HSE06 on r2SCAN geometries predicts that an O atom (neighbours Ga at 1.91 Å (which has 4 O), Zn at 1.97 Å (4 O), Zn at 2.05 Å (5 O), In at 2.63 Å (6 O); 1.75 Å from the defect) at an O vacancy (charge +2; the missing O was bonded to 1 In, 1 Ga and 1 Zn; nearest metals Ga at 1.7 Å, Zn at 2.4 Å, In at 2.9 Å, Zn at 3.1 Å and In at 3.6 Å) in amorphous InGaZnO4 (cooled at 270 K/ps) (remark: such values missed their lab check; a learned potential made the glass; the structure isn't a minimum in HSE06) has a ¹⁷O QCC (C_Q) of -5.18 MHz and an electric field gradient asymmetry parameter of 0.63.